r²SCAN+rVV10//rev-vdW-DF2 run on atomic Si adsorbed on Si-terminated tetragonal MoSi2(112) precovered with 4.8 Si per nm², supercell area of 1.24 nm² (remark: the same calculation in rev-vdW-DF2 missed its lab check on clean surfaces; an adsorbed state may be short-lived) finished: E_f (vs. SiH₄(g), H₂(g)) = -0.11 eV, ΔΔE_ads vs. clean surface (positive = weaker binding) = -0.04 eV
optB88-vdW//rev-vdW-DF2 run on SiHF adsorbed on Si-terminated IrSi(011) (axes b < a < c) (remark: the same calculation in rev-vdW-DF2 missed its lab check) finished: formation energy w.r.t. HF(g) + SiH₄(g) + H₂(g) = -2.55 eV
r²SCAN run on +2 charge state of the peroxide created when holes self-trap in amorphous In₂O₃, averaged over sites at the valence band maximum, Fermi level at the CBM, relative to the defect-free film (remark: a learned potential made the glass; not checked against measurements, and a related check on crystals missed) finished: formation energy of the defect in the +2 charge state = 1.76 eV
HSE06 (relaxed in HSE06) run on F interstitial defect in amorphous InGaZnO₄, cooling rate = 3 K/ps, at a site where it rests at charge -1 as a fluoride ion, with F bonded to Zn at 2.05 Å, Zn at 2.20 Å, In at 2.31 Å, In at 2.51 Å, Fermi level at the conduction band minimum, against ½F2 (remark: a learned potential made the glass; not checked against measurements; one site in one model; includes a lasting rearrangement of the glass) finished: formation energy of the defect in the -1 charge state = -2.97 eV
r²SCAN+rVV10//rev-vdW-DF2 run on SiHF on the mixed silicon/titanium-terminated Ti₅Si₃ (0001) surface (remark: the same calculation in rev-vdW-DF2 missed its lab check; run without spin, with rev-vdW-DF2's change with spin added; the program warned about an electronic state) finished: formation energy w.r.t. HF(g) + SiH₄(g) + H₂(g) = -2.62 eV
rev-vdW-DF2 run on cyclo[CH2CH2CHCHCH] adsorbed on Sc/Si-terminated ScSi(010) (axes c < a < b) (remark: this method missed its lab check) finished: E_f (vs. CH₄(g), H₂(g)) = 4.11 eV
optB88-vdW//rev-vdW-DF2 run on CH3C(O)NC adsorbed on Cu(111) (remark: the same calculation in rev-vdW-DF2 missed its lab check) finished: formation energy referenced to gas-phase CH₄, NH₃, H₂O and H₂ = 4.72 eV
HSE06 run on O-vacancy defect near the interface of an amorphous HfO₂ film on amorphous InGaZn₄O₇, a-InGaZn₄O₇ side, 6.6 Å from interface 2, local coordination 1 Ga + 1 In + 2 Zn, Fermi level at the valence band maximum of a-InGaZn₄O₇, O₂ molecule reference (remark: one site in one model; a lower structure may be missing; not checked against measurements) finished: formation energy, charge state +2 = -1.22 eV
rev-vdW-DF2 run on SiI₂N(CH₃)₂* on Si-terminated NbSi₂(10-12) (remark: this method missed its lab check; some starts fell apart, so it may be short-lived) finished: formation energy, gas references CH₄, NH₃, SiH₄, HI and H₂ = -1.79 eV
optB88-vdW//rev-vdW-DF2 run on Co(CH₃C(O)CHC(CH₂)O)* on Si-terminated CoSi₂(111) (remark: the same calculation in rev-vdW-DF2 missed its lab check) finished: E_form using solid Co and CH₄, H₂O and H₂ gases as references = 4.21 eV
rev-vdW-DF2 run on SiHF2 adsorbed on Si-terminated C54-TiSi2(111) (remark: this method missed its lab check) finished: formation energy w.r.t. HF(g) + SiH₄(g) + H₂(g) = -2.90 eV
optB88-vdW//rev-vdW-DF2 run on atomic N on Mo(110) (remark: the same calculation in rev-vdW-DF2 missed its lab check) finished: E_f (vs. NH₃(g), H₂(g)) = -1.01 eV
r²SCAN+rVV10//rev-vdW-DF2 run on NH₂ on NH-precovered Rh(111) (6.0 NH/nm²), supercell area of 1.01 nm² (remark: the same calculation in rev-vdW-DF2 missed its lab check on clean surfaces; the slab's lower magnetic state isn't used) finished: E_f (vs. NH₃(g), H₂(g)) = -0.13 eV, ΔΔE_ads vs. clean surface (positive = weaker binding) = 0.45 eV
rev-vdW-DF2 run on CH₂OH on the Si-terminated PtSi(011) surface (axes b < a < c) (remark: this method missed its lab check) finished: formation energy w.r.t. CH₄(g) + H₂O(g) + H₂(g) = 0.52 eV
RPBE//rev-vdW-DF2 run on CH₂NCHC on the mixed cobalt/silicon-terminated CoSi (100) surface (remark: the same calculation in rev-vdW-DF2 missed its lab check) finished: formation energy w.r.t. CH₄(g) + NH₃(g) + H₂(g) = 5.53 eV
rev-vdW-DF2 run on Al(CH₃) on the Al/Ni-terminated (110) surface of NiAl at an initial CH coverage of 6.4 nm⁻², supercell area of 0.94 nm² (remark: this method missed its lab check on clean surfaces; the layer has a lower arrangement that the search missed) finished: formation energy, ΔE_form, using solid Al, CH₄ gas and H₂ gas as references = -0.53 eV, ΔΔE_ads vs. clean surface (positive = weaker binding) = -0.22 eV
r²SCAN+rVV10//rev-vdW-DF2 run on Mo(HI)(NH)(ads) on β-Mo₂N(001) (Mo/N-term.) (remark: the same calculation in rev-vdW-DF2 missed its lab check) finished: E_form using solid Mo and HI, NH₃ and H₂ gases as references = 0.12 eV
r²SCAN+rVV10//rev-vdW-DF2 run on CH₃N(CH₂)CHCHN(CH₂)CH₃ adsorption on Ni-terminated δ-Ni₂Si(100), axes ordered b < a < c (remark: the same calculation in rev-vdW-DF2 missed its lab check) finished: formation energy w.r.t. CH₄(g) + NH₃(g) + H₂(g) = 5.80 eV
r²SCAN+rVV10//rev-vdW-DF2 run on Me-amd adsorbed on Al-terminated θ-CuAl2(001) precovered with 10.9 Al per nm², 1.46 nm² cell, Me-amd: N,N'-dimethylacetamidinate (remark: the same calculation in rev-vdW-DF2 missed its lab check on clean surfaces) finished: formation energy w.r.t. CH₄(g) + NH₃(g) + H₂(g) = 2.72 eV, ΔΔE_ads vs. clean surface (positive = weaker binding) = -0.17 eV
HISS run on interstitial O in amorphous In-Ga-Zn oxide (In:Ga:Zn = 2:3:1), at a site where it rests at charge 0 as a peroxide ion, with O bonded to Ga at 1.93 Å, Ga at 1.96 Å, and O bonded to Ga at 2.00 Å, Ga at 2.07 Å, Fermi level at the conduction band minimum, against ½O2 (remark: a learned potential made the glass; not checked against measurements, and a related check on crystals missed; one site in one model) finished: formation energy of the defect in the 0 charge state = 1.02 eV
RPBE//rev-vdW-DF2 run on CCHCHCO adsorbed on W(110) (remark: the same calculation in rev-vdW-DF2 missed its lab check) finished: formation energy w.r.t. CH₄(g) + H₂O(g) + H₂(g) = 3.99 eV
r²SCAN+rVV10//rev-vdW-DF2 run on NiO(N,N'-dimethylacetamidinato) on the (111) surface of nickel, Me-amd: N,N'-dimethylacetamidinate (remark: the same calculation in rev-vdW-DF2 missed its lab check) finished: formation energy w.r.t. Ni(s) + CH₄(g) + NH₃(g) + H₂O(g) + H₂(g) = 4.06 eV
r²SCAN+rVV10//rev-vdW-DF2 run on Sc(cyclo[C(CH2)CHCHCHCH])(MeCp)2 adsorbed on Al/Sc-terminated Al3Sc(111) (remark: the same calculation in rev-vdW-DF2 missed its lab check; a bond is so stretched that an adsorbate may be little more than its pieces) finished: formation energy, ΔE_form, using solid Sc, CH₄ gas and H₂ gas as references = 16.97 eV
RPBE//rev-vdW-DF2 run on Ru(PF2)2 adsorbed on Ru(0001) (remark: the same calculation in rev-vdW-DF2 missed its lab check) finished: E_form using solid Ru and HF, PH₃ and H₂ gases as references = -2.91 eV
HSE06 run on F_i in a-Ga-Zn-O (Ga:Zn = 1:1), fluoride site at q = -1, F–Zn bond lengths 2.03 and 2.05 Å, Fermi level at the CBM, referenced to ½F₂ (remark: a learned potential made the glass; not checked against measurements; one site in one model) finished: formation energy of the defect in the -1 charge state = -3.59 eV
r²SCAN+rVV10//rev-vdW-DF2 run on Hf(HN(CH3)2)(N(CH3)2)2CpN adsorbed on Hf/N-terminated HfN(100) (remark: the same calculation in rev-vdW-DF2 missed its lab check; the program warned about an electronic state) finished: E_form using solid Hf and CH₄, NH₃ and H₂ gases as references = 5.85 eV
r²SCAN run on Cl_i in a-In-Zn-O (In:Zn = 1:5), three-coordinate chloride site when q = -1, r(Zn–Cl) = 2.35, 2.52 and 2.61 Å, EC − EF = 0, ½Cl₂ reference state (remark: a learned potential made the glass; not checked against measurements; one site in one model) finished: formation energy of the defect in the -1 charge state = -0.65 eV
HSE06 run on interstitial H near the interface of nitrided SiO2 on 4H-SiC(11-20), 3.8 Å into the amorphous SiO2 from interface 2, bonded to 1 N at charge +1, bonded to 1 Si at charge -1, Fermi level at the VBM of 4H-SiC, against H2 molecules (remark: one site in one model; its depth differs with its charge; not checked against measurements) finished: formation energy, charge state +1 = -1.38 eV
HISS run on near-interface O vacancy in SiO₂/Si(111), 1.0 Å deep in amorphous SiO₂ measured from interface 2, site bonded to 2 Si atoms, Fermi level at the VBM of Si, O₂ molecules as reservoir (remark: one site in one model; not converged with the cell's size; not checked against measurements) finished: formation energy, charge state +2 = 7.14 eV
r²SCAN+rVV10//rev-vdW-DF2 run on SiH2Br adsorbed on Si-terminated Mo3Si(110) (remark: the same calculation in rev-vdW-DF2 missed its lab check) finished: formation energy w.r.t. SiH₄(g) + HBr(g) + H₂(g) = -2.10 eV
optB88-vdW//rev-vdW-DF2 run on TaCp(NH)(CO)2 adsorbed on N-terminated ε-TaN(10-11) (remark: the same calculation in rev-vdW-DF2 missed its lab check; some starts fell apart, so it may be short-lived) finished: formation energy w.r.t. Ta(s) + CH₄(g) + H₂O(g) + NH₃(g) + H₂(g) = 3.18 eV
HISS run on interstitial F in amorphous In-Ga oxide (In:Ga = 2:1), at a site where it rests at charge -1 as a fluoride ion, with F bonded to In at 2.12 Å, In at 2.29 Å, In at 2.38 Å, Fermi level at the conduction band minimum, against ½F2 (remark: a learned potential made the glass; not checked against measurements; one site in one model) finished: formation energy of the defect in the -1 charge state = -3.49 eV